First-principles data

evGW0@r2SCAN run on BeCdO2 (Pmn21) finished: calculated energy gap = 2.90 eV
CHGNet 0.3.0 (machine-learned potential) run on Bi2VSbO8 (No. 82), at p = 20 GPa finished: volume = 12.0 A^3/atom
OFR2 run on Ni4AgIn (Cmmm) finished: volume = 12.8 A^3/atom
mBEEF run on La4S2TeSeH4 (No. 12) finished: conduction-band effective mass = 0.52 mₑ